Within N12, ScZrTi2P2 [I4mm] (remark: doubtful: it includes the strain energy of another functional's geometry) is found to have a heat of formation of -1.28 eV per atom. The point defect Bi_Zr in Zr3Y5N8 [R-3m] (1 in every 6 substituted) was studied in DFT-r2SCAN, where its unit cell dimension a equals 6.779 Å, its lattice parameter c equals 16.61 Å, its ⟨d_NN⟩ (dopant site, 6-fold coordination) equals 2.472 Å and its change in average atomic volume equals 2.264 %. Within r2SCAN+D3(BJ), O substituting for C (site 1 of 2) in Ti2CN [P-1] (1 in 6) is found to have a substitutional energy of -3.58 eV. PbSn2Ge2STe4 [P1] was studied in mBJ, where its median optical transition energy equals 2.201 eV. A (10-10) film of SnInPd4Ca2 (approximately 8 Å thick, with Sr on the outermost Ca sites) was studied in HSE12s (remark: doubtful), where its DOS within ~0.2 eV of E_F equals 0.412 states/eV per atom. Within DFT (LDA), an AgP3O8(1 1 0) slab [C2/m] (12.3 Å thick layer) (remark: doubtful: it includes the strain energy of another functional's geometry) is found to have a γ_surf of 1.57 J/m². Within rVV10, Te substituting for Se (site 1 of 5) in Sn3GeS3Se5 [Pm] (1 in 10) is found to have a calculated ε(lowest unoccupied) − ε(highest occupied) of 0.000 eV. Within r2SCAN+SOC, the point defect Sc_Bi^× in BiSnSc4N2 [P-6m2] (32-atom simulation cell) is found to have a DOS within ~0.4 eV of E_F of 0.501 states/eV per atom.